compound & space group & method & band gap energy E$_{g}$ (r2SCAN+rVV10, 300 K) [eV] \\
\hline
monoclinic MgZn$_{2}$Te$_{3}$ & Cc & r2SCAN & 1.97 \\